Calculated properties

Within harmonic transition-state theory on rev-vdW-DF2, the surface reaction AlHCl_ads → AlCl_ads + H_ads on NiAl(110), Al/Ni termination (remark: this method missed its lab check on barriers) is found to have a log10 of the forward rate constant in s⁻¹ at 200 °C of 12.8, a log10 of the forward rate constant in s⁻¹ at 300 °C of 12.8, a log10 of the forward rate constant in s⁻¹ at 400 °C of 12.9 and a log10(k_rev/s⁻¹) at 300 °C, per site at unit coverages of 11.3. the gas-phase electron-impact dissociative ionization FeO2 + e⁻ → O⁺ + FeO + 2e⁻ was studied in CCSD(T)//ωB97X-D3(BJ) (remark: not checked against measurements; some of this molecule's thresholds have a large triples correction; a ground state's spin is unsure), where its thermochemical onset at 0 K equals 17.85 eV. Within r2SCAN+rVV10//rev-vdW-DF2, the reaction TiCl2* + H* → TiCl* + HCl* on N/Ti-terminated TiN(100) (remark: the same calculation in rev-vdW-DF2 missed its lab check; the saddle is only one stage's, and another may be higher; freeing the products takes more than this barrier; DFT didn't follow the whole path; a reactant or product has no intact minimum) is found to have an activation energy E_a (reference: reactants adsorbed separately) of 2.96 eV. Within HSE06 on r2SCAN+rVV10 geometries, polar orthorhombic (Pca21) HfO2 with Ce on 9.38% of the cation sites (stress-free, one quasi-random Hf29Ce3O64 cell, lowest unconstrained path found for polarization reversal in 32 formula units) is found to have a calculated band gap E_g (at the transition state) of 3.9 eV. Within LAK on r2SCAN geometries, a Ga atom (bonded to 5 O; 2.85 Å from the defect) at interstitial H (charge +1; as a hydroxyl; nearest metals Ga at 2.2 Å, Ga at 2.3 Å, Ga at 2.6 Å, Ga at 2.9 Å and Ga at 2.9 Å) in amorphous form of Ga2O3 (remark: such values missed their lab check; a learned potential made the glass; includes a lasting rearrangement of the glass) is found to have a ⁷¹Ga quadrupole coupling constant (C_Q) of -6.8 MHz. Within DFT (r2SCAN), an extra Ca atom in amorphous SiO2 of ordinary density, built by bond switching (charge 0, mean over cells' lowest sites) (remark: this method missed its lab check; the glass is a bond-switching model) is found to have a separation of the calcium atom from its closest neighbor of 2.09 Å. F on O's site next to interstitial F in InGaZnO4 in P2/m (Ga and Zn ordered in rows, charge +1, spin 1/2, on the O site with 2 Ga and 2 Zn at a mean 1.99 Å, about C1 symmetry, nucleus: In with 6 O at 2.16 to 2.23 Å, 5.15 Å from the atom with the most spin) was studied in DD-PBE0 on HSE06 geometries (remark: the isotropic part lacks core polarization), where its indium-115 isotropic HFC constant equals -8.68 MHz and its anisotropic ¹¹⁵In hyperfine interaction constant b (A∥ = a + 2b) equals -0.19 MHz. gaseous SiMe3(NHMe) (name: trimethyl(methylamino)silane) was studied in ωB97X-D3(BJ), where its net Hirshfeld charge on the Si atom equals 0.41 e, its charge per CH3 ligand (Hirshfeld) equals -0.11 e and its Hirshfeld charge on the methylamido ligand equals -0.12 e. Within one-shot HSE06 on r2SCAN+rVV10 orbitals and geometries, a freestanding (110)-oriented monoclinic ZrO2 (P21/c) thin film with a thickness of 8 cation layers (H2O uptake: 3 per 39 Å² per face) (remark: not checked against measurements; sensitive to the arrangement of H; the k-mesh can miss a band edge) is found to have an average bulk-based EA of the two surfaces of 1.65 eV. Within r2SCAN + Kubo-Greenwood on PBEsol geometries, W randomly substituted for Si in tetragonal WSi2 in I4/mmm (Si-site fraction 18%, overall site fraction 12.2/100, no phonons, direction-averaged) (remark: not checked against measurements; the true value may be far higher, owing to localization; the host has few or slow carriers, so it may be off severalfold; spin-orbit coupling, which is left out, would probably raise it; a cell changed shape, which a film might not allow) is found to have a ρ_res of 317 micro-ohm cm and a specific residual resistivity of the defects ρ_0/c of 26 μΩ cm per % of sites. Within DFT (r2SCAN), SiO2 in P3121 (α-quartz structure, in tension along [0001], other stresses relaxed) (remark: past the first instability in r2SCAN) is found to have a bond distance r_Si–O (bond with the largest elongation, ε_tensile = 47.5%) of 1.779 Å. The etch step (*C)3Si(OH) + HF(g) → (*C)3SiF + H2O(g) (HF replacing OH) on 4H-SiC(0001), with one OH on each top Si atom (0.98 nm² cell) was studied in r2SCAN+rVV10 (remark: not checked against measurements; on the hexagonally stacked one of this polytype's two terraces), where its binding energy of the reactant to the surface (negative if bound) equals -0.54 eV, its E_rxn (non-interacting products minus non-interacting reactants) equals -0.16 eV, its reaction energy before product desorption (relative to isolated reactants) equals -0.65 eV and its desorption energy of the gas-phase product equals 0.49 eV. Within hybrid DFT (HSE06), Zn_Si in orthorhombic Si2N2O in Cmc21 (net magnetization 3 μB (q = +1), 2 μB (q = 0), metastable geometry for q = 0) (remark: the spin is unsure; such barriers missed their lab check, and real ones can be far lower) is found to have a classical hole capture barrier at charge 0 from the configuration coordinate diagram of 0.02 eV and a hole capture barrier from Marcus theory (initial charge state 0) of 0.02 eV. Within ωB97M-V/SMD//B3LYP-D4 with no outer waters, [La(HO2)(H2O)7]2+ (solvent: water) (distorted capped square antiprismatic, singlet, ligand bound by 1 O and 1 OH, protonated at coordinated O; ligand, in any protonation state: peroxide) is found to have a highest occupied orbital eigenvalue ε_H of -9.506 eV, an ε_LUMO (orbital may be diffuse) of 0.287 eV, a ΔG_solv (implicit solvent) of -959.5 kJ/mol and an electric dipole moment with respect to the center of mass of 10.71 D. Within DFT (r2SCAN), the Σ9 (110) twist grain boundary in fcc Rh (remark: not checked against measurements; the cut leaves faces that lie above the crystal's plain ones) is found to have a work of separation into two free surfaces of 3.89 J/m². A surface Si atom (bonded to 3 Si, and to Si of the adsorbate; 0.3 Å below the adsorbate-free surface's top heavy atom) beside intact adsorbed Si2Cl6 on bare Si(100) in the p(2×2) buckled-dimer reconstruction (surface concentration Γ = 0.85 nm⁻²) was studied in PBEsol ΔSCF on r2SCAN+rVV10 geometries (remark: its lab check passed, but had no case like this; at best metastable, as a reacted form is lower), where its Si 2p3/2 core-electron binding energy (CEBE) from the adsorbate-free substrate's vacuum level on a scale anchored to one measured line equals 104.51 eV and its Si 2p3/2 core-level shift with respect to the substrate line equals 0.17 eV. Within HSE06-D3(BJ)//r2SCAN+rVV10, the etch step *OH + *OH → *O + H2O(g) (H2O forming from OH and a neighbouring OH; once the site has reacted with 2 HCl) on bare MgO(100) slab (periodic slab with a lateral area of 1.41 nm²) is found to have a calculated gap between the highest occupied and lowest unoccupied levels of the thin slab, surface states included, after the step and loss of any gaseous product of 3.91 eV, a highest occupied eigenvalue of the reacted slab, referenced to the vacuum level, with no gas-phase products present of -6.50 eV and an E_LUMO − E_vac of the slab (after the step, any gaseous product desorbed) of -2.59 eV. An F atom (bonded to C; one of 2 alike) of intact adsorbed CF2 on pristine (010) facet of Pnma NiSi (smallest lattice constant b) (surface concentration Γ = 0.89 nm⁻²) was studied in PBEsol ΔSCF on r2SCAN+rVV10 geometries (remark: not checked against measurements; the thin slab distorts; the surface is metastable, as it has a lower form; at best metastable, as a reacted form is lower; a bond of the surface opens), where its ΔBE(F 1s) vs. F bonded to C in CF2(g) (adsorbate-free surface work function Φ added) equals -4.77 eV. The reaction Hf(NMe2)4 → C8H23HfN4* + H* (by C-H scission; Hf(NMe2)4 = tetrakis(dimethylamido)hafnium) at a full inhibitor layer of (dimethylamino)trimethylsilane (bound by SiMe3(NMe2) → SiC5H14N* + ½ H2; 2.0 per nm²) on bare Mo(110) surface (cell footprint 1.54 nm², gas pressure set to 10 Pa) was studied in transition-state theory on optB88-vdW//r2SCAN+rVV10 (remark: not checked against measurements; an unconfirmed saddle; the inhibitors move aside, over an unknown barrier; with estimated vibrations), where its activation energy of the reaction from the adsorbed state, from the local Arrhenius slope at 250 °C equals 0.93 eV, its log10(k/s⁻¹) from the adsorbed state at 250 °C equals 0.2, its log10(k_−1/s⁻¹) for the reverse step at 250 °C equals 10.4 and its log10 of the reaction probability per impingement at T = 250 °C equals -12.5. InH2⁺ formation from gas-phase InH3 (e⁻ + InH3 → InH2⁺ + H + 2e⁻) was studied in B2GP-PLYP-D3(BJ)//ωB97X-D3(BJ) (remark: not checked against measurements), where its thermochemical onset at 0 K equals 9.60 eV. atomic Al adsorbed on the Al/Cu-terminated surface of (20-1)-oriented C2/m CuAl (topmost atoms moved to the most stable positions found in the ideal cut's cell, axes with β = 125°) was studied in DFT (r2SCAN) (remark: this method missed its lab check on pure metals' adatoms; this form of the face wouldn't be stable in equilibrium), where its activation energy for migration along [0-10] equals 0.48 eV, its effective diffusion barrier along [0-10], formation energy plus migration barrier, stoichiometric crystal at 300 °C equals 0.83 eV, its E_m⊥, migration barrier perpendicular to the [0-10] direction equals 1.08 eV and its Q_⊥ (E_f + E_m) for diffusion perpendicular to [0-10], stoichiometric crystal at 300 °C equals 1.43 eV. SiCl3I surface species on a Mo3Si(110) slab with silicon termination was studied in detailed balance with unit sticking on optB88-vdW//rev-vdW-DF2 (remark: the same calculation in rev-vdW-DF2 missed its lab check on binding energies; an adsorbed state has a lower form, perhaps behind a barrier), where its base-10 logarithm of the desorption rate constant in s⁻¹ at 200 °C equals 8.9, its base-10 logarithm of the desorption rate constant in s⁻¹ at 300 °C equals 10.2 and its base-10 logarithm of the desorption rate constant in s⁻¹ at 400 °C equals 11.0. Cleavage along the (-111) plane of monoclinic HfO2 in P21/c (baddeleyite cell, a < b < c, β = 100°, O/O-terminated cleavage through a 0.67 Å interlayer gap) was studied in DFT (r2SCAN), where its traction at a rigid opening displacement of 1.05 Å equals 15.7 GPa, its traction at a rigid opening displacement of 1.4 Å equals 9.72 GPa, its traction at a rigid opening displacement of 1.9 Å equals 4.78 GPa, its traction at a rigid opening displacement of 2.6 Å equals 1.83 GPa and its traction at a rigid opening displacement of 3.6 Å equals 0.51 GPa. the carbon-depositing step CCN* → CN* + C* on aluminum-terminated Al3Ta(110) was studied in r2SCAN+rVV10//rev-vdW-DF2 (remark: not checked against measurements), where its ΔE of reaction with adsorbates at infinite separation equals 1.26 eV. Within DFT (r2SCAN), the laterally shifted antiphase boundary on (110) in cubic CdSe in F-43m (translated along the interface relative to the ideal geometry) is found to have an excess volume per unit fault area, ΔV/A of 0.37 Å. Within HSE06 + Boltzmann transport with a constant mean free path, tetragonal YCu2Si2 in I4/mmm (cell and coordinates from the r²SCAN meta-GGA) (remark: not checked against measurements) is found to have a transverse ordinary magnetoresistance Δρ/ρ_0 (three-axis mean, B × mean free path = 100 T·nm) of 0.77 %, a transverse ordinary magnetoresistance Δρ/ρ_0 (three-axis mean, B × mean free path = 1000 T·nm) of 23 %, an orbital Δρ_∥/ρ_0 averaged over three axes at Bℓ = 100 T·nm of 0.61 % and an orbital Δρ_∥/ρ_0 averaged over three axes at Bℓ = 1000 T·nm of 19 %. The reaction Si-Si + NH3 → Si-NH2 + H-Si of one molecule with one Si-Si bond in a-SiOₓ (x = 1.5, Si44O66 model) (at one 2.33 Å bond picked as typical, with the attacked Si bonded to 3 O and 1 Si, and the leaving Si to 1 O and 3 Si at angles of 104°, 108° and 114° to the bond, in the product) was studied in r2SCAN+rVV10 (remark: the glass is a bond-switching model), where its distance of the leaving Si from the Si under attack equals 4.08 Å, its separation between the Si under attack and the incoming molecule's N equals 1.71 Å, its distance between the N of the molecule and the transferred H equals 4.54 Å and its Si···H distance (leaving atom to transferred atom) equals 1.51 Å. Within HSE06 on r2SCAN geometries, an O atom (neighbours Ga at 1.83 Å (which has 3 O), Zn at 1.99 Å (4 O), In at 2.12 Å (5 O); 2.9 Å from the defect) at an O vacancy holding one H (charge 0; as H on metal; the missing O was bonded to 1 In, 2 Ga and 1 Zn; nearest metals Ga at 1.7 Å, In at 1.8 Å, Ga at 2.1 Å, Zn at 2.6 Å and Zn at 3.6 Å) in amorphous indium gallium zinc oxide with an atomic ratio of In:Ga:Zn = 1:2:1 (remark: not checked against measurements; a learned potential made the glass; this form is never the stable one in HSE06) is found to have a ¹⁷O isotropic hyperfine coupling constant of -36.6 MHz, a smallest-magnitude ¹⁷O A-tensor principal component of -25.2 MHz, a ¹⁷O HFC tensor principal value of intermediate magnitude of -25.8 MHz and a ¹⁷O HFC tensor principal value of greatest magnitude of -58.8 MHz. the gas-phase reaction Al(C2H5)Br2 → AlHBr2 + C2H4 was studied in CCSD(T)//PBE0-D3(BJ) (remark: the same calculation in ωB97M-V missed its lab check), where its ΔH_298K of reaction equals 125.4 kJ/mol. Within optB88-vdW//rev-vdW-DF2, I-precovered Ir(111) (6.8 I per nm²) with adsorbed H2 (simulation cell of 1.03 nm² in the surface plane) (remark: a rough estimate, and no saddle) is found to have an E_barrier for adlayer penetration, from the gas phase of 0.64 eV. Within PBE0-D3(BJ)//ωB97X-D3(BJ), the gas-phase dissociative ionization e⁻ + nBu → nPr + CH2⁺ + 2 e⁻ (parent molecule: butyl radical) (remark: not checked against measurements) is found to have a thermochemical onset at 0 K of 14.63 eV. Within ωB97M-V//ωB97X-D3(BJ), gaseous SnHCl (name: chlorohydridotin) is found to have a tin 5p content of the orbital containing the added electron in the relaxed negative ion of 94 %, a chlorine 3p content of the orbital containing the added electron in the relaxed negative ion of 5 % and an excess-electron orbital RMS radius (optimised anion) of 2.1 Å.